Calculated properties

Within r²SCAN, Hf3Fe2In3 (#189) is found to have a colour CIELAB (L*) of 76, a colour CIELAB (a*) of 5, a colour CIELAB (b*) of -1 and a colour CIELAB (C*) of 5.
Within r²SCAN, FeCoRuGa (#216) is found to have a magnetisation of 1.12 T and a spin polarisation at Fermi level of -48 %.
Within r²SCAN, AlOF (P41212) is found to have a quadrupole coupling size (O) of 3.43 MHz, a highest NQR line (O) of 1.02 MHz, a field gradient Vzz (F) of -5.89 ×10²¹ V/m² and a field gradient's asymmetry (F) of 0.80.
Within r²SCAN+U, Na2CoHfF8 (#65) is found to have a calculated least direct gap of 3.78 eV and a calculated band gap with spin-orbit coupling of 3.75 eV.
Within r²SCAN, KCaRhH6 (F-43m) is found to have an electrons per atom (filled shells, K 3p) of 6.0, a band centre from the valence band top (filled shells, K 3p) of -11.26 eV, an electrons per atom (filled shells, Rh 4d) of 8.4, a band centre from the valence band top (filled shells, Rh 4d) of -0.93 eV, an electrons per atom (filled shells, H 1s) of 1.3 and a band centre from the valence band top (filled shells, H 1s) of -1.70 eV.
V2O3(SeO3)2 (#14) was studied in r²SCAN+rVV10, where its hole density of states mass equals 4.0 m_e, its effective density of valence states at 300 K equals 2e+20 per cm³ and its distance to the next valence band equals 0.01 eV.
Within r²SCAN, La2Ni4CuB4 (#12) is found to have an elastic constant (C11) of 282 GPa, an elastic constant (C12) of 107 GPa, an elastic constant (C13) of 76.8 GPa, an elastic constant (C22) of 204 GPa, an elastic constant (C23) of 92.8 GPa and an elastic constant (C33) of 221 GPa.
ZrRh6Si4 (#187) was studied in r²SCAN, where its bulk modulus equals 236 GPa.
VS3 (#11) was studied in r²SCAN+rVV10, where its density equals 3.57 g/cm³.
BaSrMgTaO6 (#216) was studied in r²SCAN, where its mean Bader basin volume (Ba) equals 21.0 Å³, its mean Bader basin volume (Sr) equals 16.9 Å³, its mean Bader basin volume (Mg) equals 4.5 Å³, its mean Bader basin volume (Ta) equals 8.7 Å³ and its mean Bader basin volume (O) equals 13.7 Å³.
SrMg3Sn2 (#12) was studied in r²SCAN, where its states at the Fermi level equals 0.33 per eV per atom.
Within r²SCAN, Ac6BiO12 (R-3) is found to have a states at Fermi level with spin-orbit coupling of 0.60 per eV per atom.
Within r²SCAN, Mn2CoPt (#123) is found to have an energy of formation of -0.4 eV per atom.
K4ScPu3O12 (#87) was studied in r²SCAN+U, where its energy of formation equals -2.7 eV per atom.
Within r²SCAN, Rh14CuAl (P4/mmm) is found to have an energy of formation of -0.1 eV per atom.
Within r²SCAN, LaRuPtGe2 (P4/nmm) is found to have a states at Fermi level with spin-orbit coupling of 0.42 per eV per atom.
Within r²SCAN, FeNi2Cu (I4/mmm) is found to have a shear modulus of 83.2 GPa, a Young's modulus of 219 GPa, a Poisson ratio of 0.31, a density of 8.89 g/cm³, a hydrostatic bulk modulus of 196 GPa and a universal anisotropy index of 2.0.
Within r²SCAN, Sc2Rh5Sb (#55) is found to have a resistivity times mean free path along worst axis of 26.2 ×10⁻¹⁶ Ω m².
Within r²SCAN, RbGdO2 (#166) is found to have an electron density of states mass of 1.3 m_e, an effective density of conduction states at 300 K of 3.8e+19 per cm³, a distance to the next conduction band of its spin of 0.59 eV, a hole mass of 4.4 m_e, a hole density of states mass of 8.9 m_e and an effective density of valence states at 300 K of 6.6e+20 per cm³.
C13H14BrNO (P21) was studied in r²SCAN+rVV10, where its hole mass (along c) equals 1.3 m_e and its hole mass (along b) equals 3.9 m_e.
Within r²SCAN, Ba8Y3Pt4O18 (#221) is found to have a bulk modulus of 106 GPa.
Ca2Pd5As2 (#123) was studied in r²SCAN, where its electrons per atom (filled shells, Pd 4d) equals 9.4, its band centre from the Fermi level (filled shells, Pd 4d) equals -2.95 eV, its electrons per atom (filled shells, As 4s) equals 1.6, its band centre from the Fermi level (filled shells, As 4s) equals -11.94 eV, its electrons per atom (filled shells, As 4p) equals 3.8 and its band centre from the Fermi level (filled shells, As 4p) equals -4.21 eV.
Within r²SCAN, Sc2Pd9Au (#123) is found to have a shear modulus of 52.7 GPa, a Young's modulus of 143 GPa, a Poisson ratio of 0.35, a density of 11 g/cm³, a hydrostatic bulk modulus of 164 GPa and a universal anisotropy index of 1.5.
Within r²SCAN shifted to the HSE06 gap, Rb2NaRuF6 (#225) is found to have a refractive index at long wavelengths of 1.52, an electronic permittivity of 2.32, a refractive index at 589 nm of 1.53, an onset of direct absorption at 1 per μm of 4.11 eV, a calculated onset above band gap of 1.41 eV and an onset of direct absorption at 10 per μm of 7.36 eV.